Simulation summary

Sc3IrC4(010) surface in No. 12; r2SCAN; surface formation energy: 1.99 J/m2
Zr2RhAu3(110) surface in No. 99; r2SCAN; surface formation energy: 1.36 J/m2
PrAsTe(102) surface in No. 62; r2SCAN; surface formation energy: 0.72 J/m2
stannite Cu2ZnGeS4(001) surface in No. 121; r2SCAN (remark: may be polar); surface formation energy: 1.30 J/m2
LaVGe3(21-30) surface in No. 194; r2SCAN; surface formation energy: 1.30 J/m2
Zn4MnSe5(30-2) surface in No. 8; r2SCAN; surface formation energy: 0.44 J/m2
Fe6GeB2(121) surface in No. 71; r2SCAN; surface formation energy: 2.01 J/m2
CaNi2SnAs(105) surface in No. 107, non-spin-polarized; r2SCAN; surface formation energy: 0.79 J/m2